cubic Laves phase Co2Ti, [001], [110] shear strain component = +5.4% / MEAM (force field) (remark: without LO-TO splitting) / highest zone-center phonon: 400 cm-1
Al4As3GaN2 (space group R3m, #160) / DFT-PBEsol (remark: without LO-TO splitting) / highest zone-center phonon: 681 cm-1
Cs3SeO4F (space group P-43m), on the lattice of Cs3TeO4F / SevenNet-0 (machine-learned potential) / lowest optical phonon at the zone centre (negative if imaginary): 28.82 cm⁻¹
CdCl3Na (space group Pm-3m, #221) / HSE06@PBE / calculated band gap: 3.10 eV
Ga2InP3 (space group Cmc2_1, #36) / PET-OMAD-S (machine-learned potential) / volume: 21.8 Å³/atom
Au3Pd (space group Pmm2, #25) / DFT-r2SCAN (remark: doubtful) / density of states within about 0.2 eV of the Fermi level: 0.351 states/eV per atom / mean Fermi velocity: 8.298 10⁵ m/s
NaH4WNS4 (space group I-4) / optPBE-vdW / calculated band gap: 1.81 eV
HInS (space group P-6m2, #187) / SG4 / density of states within about 0.2 eV of the Fermi level: 0.294 states/eV per atom / mean Fermi velocity: 5.527 10⁵ m/s
CuHfZr4 (space group P4/mmm, #123) / PET-MAD-S 1.6 (machine-learned potential) / lowest optical phonon at the zone centre (negative if imaginary): 69.08 cm⁻¹
TiNb2B4 (space group Immm) / PET-OMAD-S (machine-learned potential) / lowest optical phonon at the zone centre (negative if imaginary): 180.0 cm⁻¹
N3Sc2Ti (space group P-3m1, #164) / DFT-PBEsol / volume: 10.4 Å³/atom
BaCuIn3 (space group Pm-3m) / DFT-PBEsol / formation energy: -0.16 eV/atom
CdGaNi (space group Amm2, #38) / PET-OMat-S (machine-learned potential) / lowest optical phonon at the zone centre (negative if imaginary): 53.01 cm⁻¹
TaTiSi2C4 (space group P3m1) / PET-OMAD-S (machine-learned potential) / volume: 12.0 Å³/atom
Co3Ni2Pt (space group P4/mmm, #123) / DFT-r2SCAN / lowest optical phonon at the zone centre (negative if imaginary): 81.67 cm⁻¹
BGa4P5 (space group I-4m2, #119) / DFT-HSE06 / calculated band gap: 1.42 eV
Nb2PtSi2 (space group Immm, #71) / DFT-HSE06 / volume: 15.1 Å³/atom
NTi2 (space group P6_3/mmc, #194) / SevenNet-0 (machine-learned potential) / lowest optical phonon at the zone centre (negative if imaginary): 69.53 cm⁻¹
Sr2PtH4 (space group I4/mmm), -2% biaxial strain in the (001) plane / LDA+SOC (remark: without LO-TO splitting) / highest zone-center phonon: 2000 cm-1
Al5Sb3As2 (space group Cm), +1.5% biaxial strain in the (001) plane / DFT-PBEsol (remark: without LO-TO splitting) / highest zone-center phonon: 336 cm-1
CaClO2Sb (space group P2_1/m, #11), biaxially strained by -1% in the (001) plane / DFT-r2SCAN (remark: without LO-TO splitting) / highest zone-center phonon: 650 cm-1
Al3GeSc2 (space group R-3m, #166) / HISS / volume: 17.5 Å³/atom
CuGeSiTi (space group P4/nmm, #129) / SevenNet-l3i5 (machine-learned potential) (remark: without LO-TO splitting) / highest zone-center phonon: 315 cm-1
MoO4Pb (space group P2_13, #198) / DFT-HSE06 / formation energy: -1.77 eV/atom [experiment: MoO4Pb (wulfenite, I41/a): formation enthalpy -1051.9 kJ/mol (298.15 K)]